{"compound": "hydroxylated α-Al2O3(0001) surface with 15.3 bridging OH groups per nm²", "system": "F atom (in F4Mo; bonded to Mo; accepting an H bond from O; one of 4 alike) of the adsorbed product of the step O-H* + O-MoF5* → (O)2MoF4* + HF (earlier: MoF6 binds at O-H and loses F as HF), coverage = 0.73/nm2", "method": "r2SCAN+rVV10", "remark": "the product may have lower forms", "F–Mo bond length [Å]": 1.94, "acceptor···H separation in the H bond accepted from O–H [Å]": 1.80, "height h above the top non-H atom of the adsorbate-free slab [Å]": 2.1}
{"compound": "β-Si3N4(0001) with 6.0 NH2 and 6.0 NH per nm²", "system": "F atom (in F5Mo; bonded to Mo; 4.0 Å above the adsorbate-free surface's top heavy atom) of reacted MoF6 (split into F5H2MoN (with NH2 from the slab, with no bond to the surface) and F (on Si)), coverage 0.67 per nm²", "method": "r2SCAN+rVV10", "remark": "other products may be lower", "F–Mo bond length [Å]": 1.87}